Relaxed structures from a DFT study of these cases:
- bis(cyclopentadienyl)dimethylhafnium adsorbed on a full inhibitor layer of acetic acid (bound by AcOH → C2H3O2* + ½ H2; 6.7 per nm²) on bare Cu(111)
- the reaction [C2H3O2]* + HfCp2Me2 → Me* + [C2H3O2]Hf(C5H5)2Me* (HfCp2Me2 = bis(cyclopentadienyl)dimethylhafnium) at a full inhibitor layer of acetic acid (bound by AcOH → C2H3O2* + ½ H2; 6.7 per nm²) on bare Cu(111)
- bis(cyclopentadienyl)dimethylhafnium adsorbed on a full inhibitor layer of acetic acid (bound by AcOH → C2H3O2* + ½ H2; 6.7 per nm²), less one molecule per cell, on bare Cu(111)
- the reaction [C2H3O2]* + HfCp2Me2 → Me* + [C2H3O2]Hf(C5H5)2Me* (HfCp2Me2 = bis(cyclopentadienyl)dimethylhafnium) at a full inhibitor layer of acetic acid (bound by AcOH → C2H3O2* + ½ H2; 6.7 per nm²), less one molecule per cell, on bare Cu(111)
- the reaction HfCp2Me2 → Hf(C5H5)2Me* + Me* (HfCp2Me2 = bis(cyclopentadienyl)dimethylhafnium) at a full inhibitor layer of acetic acid (bound by AcOH → C2H3O2* + ½ H2; 6.7 per nm²), less one molecule per cell, on bare Cu(111)
- the reaction HfCp2Me2 → HfC11H13* + CH3* (HfCp2Me2 = bis(cyclopentadienyl)dimethylhafnium) at a full inhibitor layer of acetic acid (bound by AcOH → C2H3O2* + ½ H2; 6.7 per nm²), less one molecule per cell, on bare Cu(111)

They can include metastable forms and reference structures, such as a clean host or a free molecule. Learned potentials proposed many of the starting structures, and made any amorphous part.

A slab (C32Cu108H46HfO20), relaxed in r2SCAN+rVV10 with the first 54 atoms held:
207
Lattice="13.0813 0 0 -6.5407 11.3288 0 0 0 30" pbc="T T F"
Cu 2.907 0 6
Cu 7.267 0 6
Cu 11.628 0 6
Cu 0.727 1.259 6
Cu 5.087 1.259 6
Cu 9.448 1.259 6
Cu -1.454 2.518 6
Cu 2.907 2.518 6
Cu 7.267 2.518 6
Cu 0.727 3.776 6
Cu 5.087 3.776 6
Cu 9.448 3.776 6
Cu -1.454 5.035 6
Cu 2.907 5.035 6
Cu 7.267 5.035 6
Cu -3.634 6.294 6
Cu 0.727 6.294 6
Cu 5.087 6.294 6
Cu -1.454 7.553 6
Cu 2.907 7.553 6
Cu 7.267 7.553 6
Cu -3.634 8.811 6
Cu 0.727 8.811 6
Cu 5.087 8.811 6
Cu -5.814 10.07 6
Cu -1.453 10.07 6
Cu 2.907 10.07 6
Cu 1.454 0 8.056
Cu 5.814 0 8.056
Cu 10.174 0 8.056
Cu -0.727 1.259 8.056
Cu 3.634 1.259 8.056
Cu 7.994 1.259 8.056
Cu 1.454 2.518 8.056
Cu 5.814 2.518 8.056
Cu 10.174 2.518 8.056
Cu -0.727 3.776 8.056
Cu 3.634 3.776 8.056
Cu 7.994 3.776 8.056
Cu -2.907 5.035 8.056
Cu 1.454 5.035 8.056
Cu 5.814 5.035 8.056
Cu -0.727 6.294 8.056
Cu 3.634 6.294 8.056
Cu 7.994 6.294 8.056
Cu -2.907 7.553 8.056
Cu 1.454 7.553 8.056
Cu 5.814 7.553 8.056
Cu -5.087 8.811 8.056
Cu -0.727 8.811 8.056
Cu 3.634 8.811 8.056
Cu -2.907 10.07 8.056
Cu 1.454 10.07 8.056
Cu 5.814 10.07 8.056
Cu 6.515 1.246 10.071
Cu 10.905 1.245 10.134
Cu 4.342 2.492 10.141
Cu 8.734 2.505 10.082
Cu 2.159 3.736 10.086
Cu 6.544 3.745 10.081
Cu 10.897 3.757 10.146
Cu -0.018 5.003 10.122
Cu 4.363 5.015 10.077
Cu 8.694 5.011 10.087
Cu -2.182 6.275 10.072
Cu 2.16 6.287 10.089
Cu 6.52 6.285 10.126
Cu -0.006 7.537 10.054
Cu 4.351 7.539 10.135
Cu 8.694 7.562 10.084
Cu -2.206 8.808 10.133
Cu 2.196 8.801 10.076
Cu -0.026 10.051 10.054
Cu 4.365 10.062 10.145
Cu -2.203 11.315 10.128
Cu 2.196 11.316 10.087
Cu 2.168 1.248 10.157
Cu -0.002 2.49 10.172
Cu 6.535 8.797 10.151
Cu -4.383 10.052 10.166
Cu 6.541 11.313 10.186
Cu 2.898 5.03 12.016
Cu 9.439 6.272 12.008
Cu 0.723 8.814 12.016
Cu 0.708 11.281 12.014
Cu 9.427 1.254 12.126
Cu 7.282 2.436 12.07
Cu 5.12 3.745 12.092
Cu 9.409 3.805 12.143
Cu 7.245 4.985 12.127
Cu 0.71 6.297 12.104
Cu -1.438 7.538 12.072
Cu 2.849 7.521 12.145
Cu 2.861 10.056 12.142
Cu 11.585 0.002 12.201
Cu 0.751 1.248 12.246
Cu 5.109 1.241 12.175
Cu 11.617 2.524 12.188
Cu 2.936 2.552 12.196
Cu 0.724 3.795 12.167
Cu -1.513 5.029 12.173
Cu 5.017 6.27 12.167
Cu 7.267 7.474 12.169
Cu -3.619 8.75 12.2
Cu 5.061 8.78 12.15
Cu -1.427 10.041 12.152
Cu 7.251 10.016 12.238
Cu -3.624 11.293 12.152
O 8.372 1.742 13.843
O 6.166 4.166 13.83
O -0.328 7.153 13.775
O 1.122 4.296 14.048
O 2.301 9.871 14.025
O -0.913 10.194 14.046
O 2.916 0.005 14.083
O 11.357 0.211 14.141
O 5.492 1.11 14.112
O 11.549 2.443 14.136
O 3.105 3.243 14.1
O 9.036 3.862 14.118
O 4.868 5.956 14.146
O 7.712 6.943 14.064
O 2.499 7.63 14.08
O -3.441 8.096 14.087
O 5.119 8.752 14.081
O 1.055 1.246 14.209
O -1.613 5.365 14.156
O 7.115 9.762 14.198
C 8.633 2.77 14.568
C 2.169 3.904 14.635
C 5.557 5.013 14.58
C -0.901 6.305 14.554
C 8.759 7.376 14.633
C 2.361 8.756 14.623
C -0.905 11.308 14.647
C 2.04 0.648 14.718
C 11.489 1.327 14.714
C 6.102 9.218 14.711
C 8.396 2.606 16.038
H 9.439 5.946 16.007
C -0.665 6.513 16.019
C 2.32 4.315 16.074
C 5.713 4.824 16.057
H 2.659 5.356 16.071
C 8.988 6.942 16.054
C 2.205 8.799 16.116
C -0.63 11.261 16.126
C 2.246 0.722 16.207
C 11.585 1.303 16.216
H 7.319 2.531 16.19
H 0.412 6.498 16.188
C 6.049 9.072 16.208
H 0.451 11.163 16.246
H 5.416 3.807 16.319
H 6.768 4.937 16.307
H -1.032 7.505 16.291
H 1.138 8.873 16.339
H 3.231 1.154 16.388
H 8.837 1.671 16.38
H 5.896 8.016 16.437
H 12.54 0.847 16.478
H 2.697 9.684 16.517
H 10.804 0.67 16.638
H 5.586 0.846 16.62
H 11.532 2.307 16.632
H 8.796 3.446 16.601
H 3.056 3.707 16.591
H 1.356 4.266 16.578
H 5.117 5.544 16.613
H -1.156 5.744 16.611
H 8.044 6.869 16.59
H -3.415 7.622 16.564
H 2.606 7.896 16.572
H 5.191 9.626 16.59
H -1.108 10.391 16.576
H -4.29 11.039 16.618
H 1.487 1.327 16.696
H 6.958 9.433 16.684
H 4.368 7.524 18.063
H 1.951 6.374 18.307
H 3.766 10.159 18.392
H 0.225 8.163 18.451
H 1.173 10.669 18.583
C 3.963 7.074 18.956
C 2.684 6.489 19.09
C 0.388 8.733 19.352
C 0.872 10.059 19.421
C 3.907 10.099 19.476
H 4.97 9.894 19.643
H 3.691 11.096 19.876
C 4.603 7.017 20.214
C 2.536 6.07 20.437
H 5.578 7.418 20.445
Hf 2.611 8.565 20.477
C 0.137 8.292 20.677
C 0.925 10.434 20.781
H 1.676 5.57 20.855
H -0.254 7.327 20.961
C 3.727 6.391 21.126
H 7.831 0.046 21.164
C 0.465 9.347 21.556
H 3.922 6.215 22.172
H 4.389 8.858 22.632
C 3.306 9.004 22.56
H 0.402 9.32 22.633
H 3.093 10.047 22.818
H 2.851 8.385 23.34

A slab (C32Cu108H46HfO20), relaxed in r2SCAN+rVV10 with the first 54 atoms held:
207
Lattice="13.0813 0 0 -6.5407 11.3288 0 0 0 30" pbc="T T F"
Cu 2.907 0 6
Cu 7.267 0 6
Cu 11.628 0 6
Cu 0.727 1.259 6
Cu 5.087 1.259 6
Cu 9.448 1.259 6
Cu -1.454 2.518 6
Cu 2.907 2.518 6
Cu 7.267 2.518 6
Cu 0.727 3.776 6
Cu 5.087 3.776 6
Cu 9.448 3.776 6
Cu -1.454 5.035 6
Cu 2.907 5.035 6
Cu 7.267 5.035 6
Cu -3.634 6.294 6
Cu 0.727 6.294 6
Cu 5.087 6.294 6
Cu -1.454 7.553 6
Cu 2.907 7.553 6
Cu 7.267 7.553 6
Cu -3.634 8.811 6
Cu 0.727 8.811 6
Cu 5.087 8.811 6
Cu -5.814 10.07 6
Cu -1.453 10.07 6
Cu 2.907 10.07 6
Cu 1.454 0 8.056
Cu 5.814 0 8.056
Cu 10.174 0 8.056
Cu -0.727 1.259 8.056
Cu 3.634 1.259 8.056
Cu 7.994 1.259 8.056
Cu 1.454 2.518 8.056
Cu 5.814 2.518 8.056
Cu 10.174 2.518 8.056
Cu -0.727 3.776 8.056
Cu 3.634 3.776 8.056
Cu 7.994 3.776 8.056
Cu -2.907 5.035 8.056
Cu 1.454 5.035 8.056
Cu 5.814 5.035 8.056
Cu -0.727 6.294 8.056
Cu 3.634 6.294 8.056
Cu 7.994 6.294 8.056
Cu -2.907 7.553 8.056
Cu 1.454 7.553 8.056
Cu 5.814 7.553 8.056
Cu -5.087 8.811 8.056
Cu -0.727 8.811 8.056
Cu 3.634 8.811 8.056
Cu -2.907 10.07 8.056
Cu 1.454 10.07 8.056
Cu 5.814 10.07 8.056
Cu 2.161 1.231 10.149
Cu 6.508 1.241 10.062
Cu 10.894 1.234 10.131
Cu 4.342 2.476 10.132
Cu 8.731 2.506 10.083
Cu 2.164 3.718 10.081
Cu 6.537 3.743 10.073
Cu 10.893 3.749 10.147
Cu -0.021 4.995 10.106
Cu 4.338 5 10.096
Cu 8.698 5.016 10.103
Cu -2.183 6.263 10.083
Cu 2.157 6.267 10.083
Cu 6.504 6.27 10.117
Cu -0.001 7.547 10.062
Cu 4.343 7.526 10.129
Cu 8.681 7.539 10.085
Cu -2.215 8.793 10.118
Cu 2.186 8.785 10.077
Cu 6.527 8.78 10.147
Cu -0.034 10.04 10.065
Cu 4.362 10.05 10.131
Cu -2.213 11.301 10.129
Cu 2.188 11.313 10.076
Cu -0.014 2.473 10.15
Cu -4.394 10.041 10.156
Cu 6.529 11.296 10.178
Cu -3.622 6.279 12.05
Cu 0.702 11.306 12.005
Cu 9.413 1.258 12.131
Cu 7.274 2.443 12.059
Cu 0.718 3.741 12.12
Cu 5.114 3.721 12.094
Cu 2.858 4.999 12.056
Cu 7.234 4.975 12.118
Cu 0.687 6.308 12.074
Cu -1.429 7.542 12.064
Cu 2.845 7.491 12.13
Cu 0.74 8.845 12.076
Cu 2.88 10.06 12.104
Cu 0.741 1.228 12.231
Cu 5.112 1.211 12.171
Cu 2.958 2.497 12.187
Cu 11.614 2.503 12.183
Cu 9.413 3.808 12.154
Cu -1.48 5.004 12.183
Cu 4.995 6.239 12.163
Cu 7.224 7.444 12.166
Cu -3.656 8.744 12.161
Cu 5.037 8.763 12.15
Cu -1.451 10.024 12.151
Cu 7.23 9.992 12.235
Cu -3.643 11.265 12.164
Cu 5.032 11.314 12.203
O 1.568 4.541 13.809
O -0.319 7.173 13.762
O 8.46 1.711 13.895
O 6.165 4.136 13.855
O -3.457 7.646 13.903
O 1.918 9.674 13.854
O 5.541 1.031 14.088
O 11.551 2.411 14.135
O 9.052 3.862 14.126
O 4.801 5.885 14.13
O 7.518 6.926 14.13
O 2.528 7.532 14.106
O 5.073 8.749 14.089
O -1.086 10.11 14.082
O -3.672 11.318 14.104
O 11.287 0.184 14.153
O 1.005 1.231 14.201
O 3.168 3.024 14.188
O -1.43 5.279 14.186
O 7.091 9.721 14.201
C 8.656 2.769 14.589
C 2.349 3.881 14.584
C 5.508 4.962 14.583
C -0.82 6.297 14.558
C 8.661 7.166 14.589
C 2.266 8.663 14.561
C -0.955 11.229 14.649
C 1.981 0.628 14.725
C 11.448 1.302 14.718
C 6.077 9.177 14.715
C 2.245 4.23 16.038
H 9.54 5.894 16
C -0.614 6.579 16.017
C 8.964 6.824 16.018
C 2.329 8.897 16.04
H 7.266 2.538 16.143
C 8.347 2.65 16.052
C 5.602 4.774 16.067
H 2.524 5.282 16.139
C -0.645 11.215 16.121
C 2.132 0.667 16.222
C 11.535 1.29 16.221
H 0.462 6.637 16.196
H -1.04 7.56 16.239
C 6.049 8.988 16.208
H 2.86 9.834 16.217
H 0.445 11.19 16.209
H 5.304 3.753 16.314
H 1.203 4.126 16.347
H 6.642 4.897 16.368
H 5.754 7.958 16.412
H 1.313 9.011 16.424
H 3.168 0.905 16.465
H 12.499 0.856 16.489
H 8.804 1.748 16.454
H -3.503 7.603 16.467
H 2.83 8.074 16.544
H 10.764 0.648 16.648
H 5.537 0.792 16.608
H 11.465 2.297 16.627
H 8.681 3.526 16.603
H 4.973 5.487 16.594
H -1.063 5.811 16.643
H 8.051 6.676 16.59
H 5.297 9.65 16.641
H -1.058 10.329 16.602
H -4.624 11.002 16.619
H 1.466 1.396 16.677
H 2.889 3.61 16.654
H 7.016 9.201 16.658
H 1.942 6.409 18.226
H 4.39 7.527 18.206
H 0.128 8.149 18.342
H 3.642 10.085 18.367
H 1.056 10.665 18.494
C 2.606 6.51 19.071
C 3.9 7.077 19.056
C 0.25 8.731 19.244
C 0.722 10.06 19.322
C 3.745 10.081 19.458
H 4.801 9.889 19.673
H 3.511 11.096 19.8
C 2.335 6.08 20.397
C 4.424 7.005 20.365
Hf 2.422 8.571 20.455
C -0.054 8.298 20.561
H 1.435 5.589 20.733
H 5.378 7.394 20.685
C 0.718 10.445 20.68
H -0.452 7.333 20.836
H 7.602 0.062 21.071
C 3.464 6.382 21.191
C 0.231 9.362 21.445
H 3.563 6.197 22.249
H 0.124 9.343 22.518
C 3.032 9.046 22.556
H 4.109 8.894 22.684
H 2.813 10.094 22.788
H 2.535 8.443 23.324

A slab (C32Cu108H46HfO20), relaxed in r2SCAN+rVV10 with the first 54 atoms held:
207
Lattice="13.0813 0 0 -6.5407 11.3288 0 0 0 30" pbc="T T F"
Cu 2.907 0 6
Cu 7.267 0 6
Cu 11.628 0 6
Cu 0.727 1.259 6
Cu 5.087 1.259 6
Cu 9.448 1.259 6
Cu -1.454 2.518 6
Cu 2.907 2.518 6
Cu 7.267 2.518 6
Cu 0.727 3.776 6
Cu 5.087 3.776 6
Cu 9.448 3.776 6
Cu -1.454 5.035 6
Cu 2.907 5.035 6
Cu 7.267 5.035 6
Cu -3.634 6.294 6
Cu 0.727 6.294 6
Cu 5.087 6.294 6
Cu -1.454 7.553 6
Cu 2.907 7.553 6
Cu 7.267 7.553 6
Cu -3.634 8.811 6
Cu 0.727 8.811 6
Cu 5.087 8.811 6
Cu -5.814 10.07 6
Cu -1.453 10.07 6
Cu 2.907 10.07 6
Cu 1.454 0 8.056
Cu 5.814 0 8.056
Cu 10.174 0 8.056
Cu -0.727 1.259 8.056
Cu 3.634 1.259 8.056
Cu 7.994 1.259 8.056
Cu 1.454 2.518 8.056
Cu 5.814 2.518 8.056
Cu 10.174 2.518 8.056
Cu -0.727 3.776 8.056
Cu 3.634 3.776 8.056
Cu 7.994 3.776 8.056
Cu -2.907 5.035 8.056
Cu 1.454 5.035 8.056
Cu 5.814 5.035 8.056
Cu -0.727 6.294 8.056
Cu 3.634 6.294 8.056
Cu 7.994 6.294 8.056
Cu -2.907 7.553 8.056
Cu 1.454 7.553 8.056
Cu 5.814 7.553 8.056
Cu -5.087 8.811 8.056
Cu -0.727 8.811 8.056
Cu 3.634 8.811 8.056
Cu -2.907 10.07 8.056
Cu 1.454 10.07 8.056
Cu 5.814 10.07 8.056
Cu 4.349 0.007 10.094
Cu 2.158 1.244 10.147
Cu 10.885 1.249 10.15
Cu 6.54 1.263 10.118
Cu 4.356 2.486 10.129
Cu 8.701 2.513 10.095
Cu 2.158 3.73 10.077
Cu 6.552 3.737 10.069
Cu 10.895 3.759 10.132
Cu -0.011 5.01 10.121
Cu 4.374 5.009 10.073
Cu 8.694 5.015 10.07
Cu -2.166 6.283 10.07
Cu 2.158 6.28 10.073
Cu 6.524 6.286 10.12
Cu 4.35 7.544 10.133
Cu 0.013 7.561 10.069
Cu 8.691 7.563 10.077
Cu -2.209 8.785 10.086
Cu 2.165 8.786 10.102
Cu 0.013 10.034 10.065
Cu 2.187 11.313 10.092
Cu -0.008 2.492 10.173
Cu 6.528 8.798 10.155
Cu -4.389 10.058 10.155
Cu 4.354 10.059 10.158
Cu 6.513 11.317 10.205
Cu 2.909 5.022 11.995
Cu 9.448 6.272 11.987
Cu -1.415 10.042 11.996
Cu 0.716 11.249 12.03
Cu 9.314 1.282 12.111
Cu 5.146 3.709 12.059
Cu 9.413 3.788 12.09
Cu -1.494 5.047 12.148
Cu 7.26 4.969 12.087
Cu 0.719 6.329 12.08
Cu 5.044 6.269 12.147
Cu 2.86 7.506 12.098
Cu -1.402 7.584 12.056
Cu 2.811 10.013 12.122
Cu -3.604 11.294 12.128
Cu 0.749 1.245 12.248
Cu 5.152 1.192 12.168
Cu 2.954 2.542 12.168
Cu 11.598 2.515 12.176
Cu 0.734 3.801 12.168
Cu 7.286 7.482 12.166
Cu -3.593 8.763 12.175
Cu 5.045 8.794 12.179
Cu 7.236 10.031 12.226
Cu 11.52 0.01 12.27
O 6.273 4.133 13.728
O -0.299 7.247 13.757
O 9.086 3.987 14.044
H -1.606 10.052 14.048
O 2.989 0.039 14.062
O 5.606 1.26 14.099
O 8.752 1.804 14.117
O -1.419 2.493 14.14
O 3.135 3.215 14.084
O 1.139 4.25 14.073
O -1.556 5.426 14.116
O 4.98 5.919 14.118
O 7.766 6.985 14.08
O 2.575 7.315 14.065
O -3.414 8.184 14.103
O 5.127 8.777 14.145
O 1.095 1.22 14.239
O 2.304 9.504 14.175
O 7.127 9.787 14.196
O 11.325 0.286 14.335
Cu 2.368 11.322 14.401
C 5.65 4.943 14.505
C -0.839 6.363 14.518
C 2.192 3.851 14.637
C -4.278 7.439 14.642
C 2.102 0.641 14.72
C 8.881 2.951 14.687
C 2.495 8.356 14.728
C 6.146 9.217 14.737
C 11.656 1.426 14.794
H -0.052 9.765 14.866
C -0.998 10.31 14.92
C 5.796 0.46 15.023
H -1.562 9.973 15.792
C 5.761 4.67 15.975
H -3.388 6.111 16.001
C -0.577 6.504 15.989
C 2.358 4.216 16.089
H 2.775 5.225 16.108
H 0.493 6.621 16.147
C -4.018 7.002 16.061
C 2.328 0.654 16.213
O 6.229 0.894 16.169
C 8.74 3.016 16.175
H 5.575 3.609 16.15
C 2.627 8.306 16.216
C 6.19 9.03 16.235
C 12.033 1.521 16.252
H 6.782 4.9 16.283
H 3.351 0.984 16.405
H -0.387 2.375 16.387
H 7.684 2.889 16.412
H -1.076 7.404 16.352
H 5.068 5.289 16.54
H -0.946 5.636 16.532
H 5.872 8.017 16.481
H 3.607 8.71 16.468
H 12.519 0.604 16.576
H 9.282 2.191 16.638
H 3.053 3.544 16.589
H 9.102 3.969 16.555
H 1.393 4.23 16.592
H 8.135 6.744 16.568
H 2.566 7.283 16.578
H -3.48 7.772 16.613
H 7.19 9.216 16.623
H -4.311 10.958 16.581
H 1.625 1.299 16.732
H 1.875 8.934 16.691
H 5.497 9.734 16.703
H 11.144 1.673 16.866
Cu 7.726 0.227 17.003
H 3.372 10.927 17.185
H -0.106 9.254 17.296
H 6.176 2.329 18.072
C 2.732 11.111 18.056
C -0.226 9.341 18.363
H -1.988 10.683 18.521
H 9.771 0.58 18.62
H 2.817 10.176 18.635
H 8.667 2.754 19.001
C -1.236 10.084 19.014
C 6.523 2.15 19.078
H 1.434 8.096 19.171
C 0.569 8.717 19.351
C 7.836 2.371 19.574
Hf 0.881 11.203 19.653
H 4.698 1.394 20.086
C 5.744 1.652 20.142
C -1.077 9.896 20.412
C 0.037 9.055 20.618
C 7.864 1.997 20.93
H 2.827 9.615 21.044
H 3.323 11.301 21.134
H -1.702 10.318 21.185
C 2.456 10.634 21.188
C 6.574 1.53 21.283
H 8.72 2.037 21.585
H 0.427 8.738 21.572
H 2.078 10.694 22.214
H 6.276 1.168 22.255

A slab (C32Cu108H46HfO20), relaxed in r2SCAN+rVV10 with the first 54 atoms held:
207
Lattice="13.0813 0 0 -6.5407 11.3288 0 0 0 30" pbc="T T F"
Cu 2.907 0 6
Cu 7.267 0 6
Cu 11.628 0 6
Cu 0.727 1.259 6
Cu 5.087 1.259 6
Cu 9.448 1.259 6
Cu -1.454 2.518 6
Cu 2.907 2.518 6
Cu 7.267 2.518 6
Cu 0.727 3.776 6
Cu 5.087 3.776 6
Cu 9.448 3.776 6
Cu -1.454 5.035 6
Cu 2.907 5.035 6
Cu 7.267 5.035 6
Cu -3.634 6.294 6
Cu 0.727 6.294 6
Cu 5.087 6.294 6
Cu -1.454 7.553 6
Cu 2.907 7.553 6
Cu 7.267 7.553 6
Cu -3.634 8.811 6
Cu 0.727 8.811 6
Cu 5.087 8.811 6
Cu -5.814 10.07 6
Cu -1.453 10.07 6
Cu 2.907 10.07 6
Cu 1.454 0 8.056
Cu 5.814 0 8.056
Cu 10.174 0 8.056
Cu -0.727 1.259 8.056
Cu 3.634 1.259 8.056
Cu 7.994 1.259 8.056
Cu 1.454 2.518 8.056
Cu 5.814 2.518 8.056
Cu 10.174 2.518 8.056
Cu -0.727 3.776 8.056
Cu 3.634 3.776 8.056
Cu 7.994 3.776 8.056
Cu -2.907 5.035 8.056
Cu 1.454 5.035 8.056
Cu 5.814 5.035 8.056
Cu -0.727 6.294 8.056
Cu 3.634 6.294 8.056
Cu 7.994 6.294 8.056
Cu -2.907 7.553 8.056
Cu 1.454 7.553 8.056
Cu 5.814 7.553 8.056
Cu -5.087 8.811 8.056
Cu -0.727 8.811 8.056
Cu 3.634 8.811 8.056
Cu -2.907 10.07 8.056
Cu 1.454 10.07 8.056
Cu 5.814 10.07 8.056
Cu 6.512 1.241 10.068
Cu 10.906 1.241 10.128
Cu 4.343 2.489 10.145
Cu 8.734 2.504 10.075
Cu 2.161 3.735 10.086
Cu 6.541 3.746 10.078
Cu 10.897 3.758 10.142
Cu -0.019 5.002 10.121
Cu 4.361 5.013 10.078
Cu 8.692 5.01 10.085
Cu -2.183 6.273 10.071
Cu 2.16 6.288 10.092
Cu 6.517 6.284 10.125
Cu -0.005 7.537 10.055
Cu 4.348 7.539 10.139
Cu 8.692 7.561 10.084
Cu -2.209 8.806 10.13
Cu 2.195 8.8 10.084
Cu -0.027 10.047 10.056
Cu -2.204 11.313 10.13
Cu 2.196 11.311 10.088
Cu 2.168 1.246 10.158
Cu 0 2.489 10.164
Cu 6.532 8.796 10.153
Cu -4.383 10.051 10.169
Cu 4.362 10.06 10.152
Cu 6.54 11.31 10.186
Cu 2.897 5.028 12.022
Cu 9.437 6.268 12.007
Cu 0.722 8.813 12.027
Cu 0.708 11.279 12.015
Cu 9.432 1.253 12.111
Cu 7.279 2.438 12.05
Cu 5.121 3.744 12.096
Cu 9.41 3.803 12.139
Cu 7.244 4.983 12.126
Cu 0.71 6.293 12.103
Cu -1.444 7.537 12.065
Cu -1.429 10.039 12.149
Cu 11.588 0 12.204
Cu 0.752 1.247 12.243
Cu 5.112 1.238 12.185
Cu 11.621 2.523 12.169
Cu 2.938 2.552 12.199
Cu 0.725 3.792 12.161
Cu -1.515 5.028 12.176
Cu 5.016 6.27 12.165
Cu 2.845 7.522 12.159
Cu 7.266 7.472 12.166
Cu -3.62 8.749 12.202
Cu 5.06 8.779 12.159
Cu 7.252 10.015 12.24
Cu 2.856 10.055 12.163
Cu -3.622 11.295 12.159
O -0.322 7.153 13.749
O 8.385 1.716 13.813
O 6.152 4.158 13.845
O 1.112 4.296 14.039
O -0.926 10.173 14.044
O 2.915 0.016 14.094
O 11.366 0.226 14.144
O 5.509 1.091 14.125
O 11.547 2.46 14.111
O 3.094 3.242 14.109
O 9.027 3.841 14.116
O 4.862 5.959 14.138
O 7.713 6.93 14.058
O 2.507 7.631 14.098
O -3.445 8.091 14.092
O 5.126 8.752 14.093
O 2.338 9.873 14.064
O 1.044 1.245 14.208
O -1.617 5.381 14.158
O 7.124 9.758 14.203
C 8.603 2.749 14.545
C -0.901 6.322 14.547
C 2.148 3.894 14.639
C 5.542 5.013 14.581
C 8.758 7.364 14.63
C 2.027 0.648 14.723
C 11.474 1.352 14.703
C 2.419 8.756 14.656
C 6.11 9.219 14.721
C -0.913 11.282 14.653
C 8.278 2.581 15.995
H 9.439 5.93 16.007
C -0.66 6.554 16.004
H 7.195 2.466 16.063
C 2.264 4.272 16.091
C 5.683 4.84 16.064
H 2.571 5.321 16.126
C 8.981 6.923 16.051
C -0.682 11.213 16.14
C 2.202 0.697 16.218
C 11.514 1.361 16.207
H 0.417 6.518 16.173
C 2.366 8.785 16.16
C 6.052 9.105 16.221
H 5.365 3.833 16.338
H 6.739 4.936 16.317
H -0.997 7.562 16.253
H 0.382 11.027 16.303
H 3.208 1.056 16.434
H 8.731 1.664 16.369
H 12.488 0.976 16.512
H 5.704 8.108 16.49
H 1.318 8.744 16.468
H 2.798 9.711 16.535
H 10.758 0.689 16.61
H 5.583 0.818 16.627
H 11.383 2.367 16.599
H 8.608 3.435 16.579
H 3.005 3.664 16.602
H 1.29 4.184 16.572
H 5.099 5.582 16.602
H -1.167 5.813 16.616
H 8.029 6.846 16.574
H -3.428 7.602 16.571
H 2.886 7.923 16.574
H 5.321 9.826 16.592
H -1.244 10.38 16.562
H -4.421 11.012 16.613
H 1.468 1.345 16.692
H 7.02 9.31 16.673
H 10.241 4.227 17.748
H 9.188 1.181 18.544
H 7.241 2.645 18.497
H 8.053 5.203 18.517
H -1.289 4.067 18.574
C -2.33 4.383 18.704
H -2.311 5.468 18.871
H 10.798 0.915 19.225
C 7.417 3.25 19.372
C 7.846 4.593 19.382
C 9.773 1.215 19.468
H 9.363 0.442 20.129
Hf 9.748 3.268 20.372
H -0.218 2.603 20.472
C 7.285 2.821 20.714
C 7.99 4.995 20.733
H 6.99 1.833 21.035
H 8.309 5.969 21.074
C -0.962 2.885 21.201
H -0.867 5.107 21.16
C 7.624 3.902 21.554
C -1.309 4.207 21.56
H 11.302 0.925 21.853
C 11.291 2.001 21.922
C -2.363 4.143 22.496
H 7.622 3.892 22.633
C 10.414 2.774 22.716
H -2.852 4.985 22.96
H 9.659 2.389 23.385
